Computed values

When Y$_{i}$[0] in La$_6$YS$_8$ [I4/mmm] (30-atom cell) is calculated with DFT-r2SCAN, the largest host-atom relaxation distance is 0.147 Å.
We ran optB86b-vdW on WAlN2 [P3m1] and found that its N(E) within ~0.4 eV of E$_F$ is 0.257 states/eV per atom.